Calculated properties

With DFT-r2SCAN, we obtain for an O atom (bonded to 1 In, 1 Ga and 1 Zn; 3.46 Å from the defect) at interstitial H (charge -1; as H on metal; nearest metals In at 1.8 Å, In at 1.9 Å, Zn at 2.6 Å, Ga at 2.8 Å and In at 3.4 Å) in a-InGaZnO4 (low density, 5.24 g/cc) (remark: such values missed their lab check; a learned potential made the glass; usually not the lowest form at this charge; includes a lasting rearrangement of the glass) a ¹⁷O quadrupole coupling constant (C_Q) of 5.14 MHz and a quadrupole asymmetry parameter η of 0.19.